Calculations on CdZn5S4Se2 (P3m1) with PBEsol+D3(BJ)+U yield a volume per atom of 20 Å3/atom.
Calculations on HfTiSe2Te2 (P3m1) (-2% biaxial strain in the (0001) plane) with LDA yield a volume per atom of 24 Å3/atom.
With SevenNet-l3i5 (machine-learned potential), we obtain for Nb8Ir (I4/mmm) a volume per atom of 18 Å3/atom.
With LDA, we obtain for Sc3Pt2Ga (P4/mmm) a volume per atom of 17 Å3/atom.